DFT results

Task: estimate the HSE06 on r²SCAN geometries result for an O atom (bonded to 1 In, 1 Ga and 1 Zn; 3.24 Å from the defect) at an O vacancy (charge 0; the missing O was bonded to 2 Ga and 1 Zn; nearest metals In at 2.1 Å, Zn at 2.1 Å, Ga at 2.2 Å, Ga at 2.9 Å and In at 3.2 Å) in glassy InGaZnO4 (remark: such values missed their lab check; a learned potential made the glass; the sign means little, as η is near 1).
Answer: ¹⁷O quadrupolar coupling constant C_Q 5.61 MHz